ScI3 (P63/m), starting from the P63 structure by PET-OMAD-S+D3(BJ) (machine-learned potential) -> structural energy difference relative to the P63/m form 0.00 meV/atom